| Formula | Space group | Functional | Result |
|---|---|---|---|
| Hf2NiPt | Amm2 | DFT (r2SCAN) | electric field gradient Vzz at Pt 35.4 ×10²¹ V/m²; ηQ(Pt) 0.14 |
| Mn2Pd5Au | Pbam | DFT (r2SCAN) | electric field gradient Vzz at Au -8.20 ×10²¹ V/m²; ηQ(Au) 0.20 |
| LaNiAu | C2/m | DFT (r2SCAN) | electric field gradient Vzz at Au 30.7 ×10²¹ V/m²; ηQ(Au) 0.93; size of the Au NMR quadrupolar coupling CQ 405 MHz; highest zero-field quadrupole resonance frequency of the Au nuclei 230 MHz |
| La3Au4Si4 | Immm | DFT (r2SCAN) | electric field gradient Vzz at Au -12.6 ×10²¹ V/m²; ηQ(Au) 0.71; size of the Au NMR quadrupolar coupling CQ 166 MHz; highest zero-field quadrupole resonance frequency of the Au nuclei 90.0 MHz |